Calculated properties

Crystal & Space group & Theory & Result \\
\hline
Ca$_{3}$MgPt$_{3}$ & Cmcm & r2SCAN & states at the Fermi level 0.35 per eV per atom \\
Ca$_{2}$ZnAl$_{6}$ & C2/m & r2SCAN & reflectance (450 nm) 69 %; reflectance (550 nm) 68 %; reflectance (633 nm) 69 %; reflectance (650 nm) 68 % \\
strontium gallate & P2$_{1}$/c & r²SCAN shifted to the HSE06 gap & refractive index at 589 nm (at 13° from a) 1.74; refractive index at 589 nm (along b) 1.77; refractive index at 589 nm (at 17° from c) 1.78 \\
Cu$_{5}$Au$_{6}$Zn & Immm & r2SCAN & field gradient Vzz (Zn) -0.62 ×10²¹ V/m²; field gradient's asymmetry (Zn) 0.33; quadrupole coupling size (Zn) 1.82 MHz; highest NQR line (Zn) 0.533 MHz \\
Rb2CeBiSe4 & P2/m & r²SCAN+rVV10 shifted to the HSE06 gap & refractive index at long wavelengths 2.32; electronic permittivity 5.36; refractive index at 589 nm 2.43; birefringence at long wavelengths 0.170; birefringence at 589 nm 0.212; onset of direct absorption at 1 per μm 4.09 eV \\
Ca$_{2}$Mg$_{3}$Au$_{2}$ & C2/m & r2SCAN & plasma frequency 4.59 eV; rms Fermi velocity 6.68 ×10⁵ m/s; resistivity times mean free path 17.0 ×10⁻¹⁶ Ω m²; lowest plasma frequency 3.60 eV; highest plasma frequency 5.55 eV; resistivity times mean free path along best axis 12.6 ×10⁻¹⁶ Ω m² \\
Rb$_{2}$CoBr$_{2}$F$_{2}$ & C2/m & r²SCAN+U+rVV10 shifted to the HSE06 gap & refractive index at long wavelengths 1.67; electronic permittivity 2.78; refractive index at 589 nm 1.69; birefringence at long wavelengths 0.074; birefringence at 589 nm 0.083; Abbe number 43 \\
Ac$_{6}$TeO$_{12}$ & R-3 & r²SCAN shifted to the HSE06 gap & refractive index at long wavelengths 1.93; electronic permittivity 3.73; refractive index at 589 nm 1.96; birefringence at long wavelengths 0.001; birefringence at 589 nm 0.001; Abbe number 40 \\